DFT results

DFT-HSE06 run on TiCr5 (C2/m) (remark: without LO-TO splitting) finished: maximum zone-center phonon frequency (no LO-TO splitting) = 375 cm-1